{"compound": "elementary step CH2CNC* + * → CHCNC* + H* on Ru(10-15)", "method": "harmonic transition-state theory on RPBE//rev-vdW-DF2", "log10 of the forward rate constant in s⁻¹ (200 °C)": 3.8, "log10 of the forward rate constant in s⁻¹ (300 °C)": 5.5, "log10 of the forward rate constant in s⁻¹ (400 °C)": 6.7, "log10 of the backward rate constant in s⁻¹ (300 °C, per site at unit coverages)": 6.8}
{"compound": "H2 dissociation (H2* → 2 H*) on Ir(111) with 3.1 preadsorbed acac ligands per nm²", "system": "1.61 nm² cell, acac: acetylacetonate", "method": "harmonic transition-state theory on r2SCAN+rVV10//rev-vdW-DF2", "remark": "the same calculation in rev-vdW-DF2 missed its lab check on clean surfaces' barriers; an adsorbed state may be short-lived; only a state on top of the layer, and a chemisorbed one may have been missed; it may split as it lands; the layer has a lower arrangement that the search missed; the search may have missed a lower arrangement of the layer; no saddle, as the path falls straight to the products", "log10 of the forward rate constant in s⁻¹ (200 °C)": 13.0, "log10 of the forward rate constant in s⁻¹ (300 °C)": 13.0, "log10 of the forward rate constant in s⁻¹ (400 °C)": 12.5}
{"compound": "reaction HF* + O* → OH* + F* on Si-terminated tetragonal WSi2(112)", "method": "harmonic transition-state theory on RPBE//rev-vdW-DF2", "remark": "the surface itself rearranges; a lower minimum lies just before the saddle; the saddle is mainly another motion than the bond's breaking", "log10 of the forward rate constant in s⁻¹ (200 °C, per site at unit coverages)": 13.0, "log10 of the forward rate constant in s⁻¹ (300 °C, per site at unit coverages)": 12.7, "log10 of the forward rate constant in s⁻¹ (400 °C, per site at unit coverages)": 12.5}
{"compound": "formation of CHCC* and CHC* from CHCCCHC* on (021)-oriented C49-TiSi2 with silicon termination (axis convention a < c < b)", "method": "harmonic transition-state theory on RPBE//rev-vdW-DF2", "remark": "the surface itself rearranges", "log10 of the forward rate constant in s⁻¹ (200 °C)": 2.6, "log10 of the forward rate constant in s⁻¹ (300 °C)": 4.6, "log10 of the forward rate constant in s⁻¹ (400 °C)": 6.0}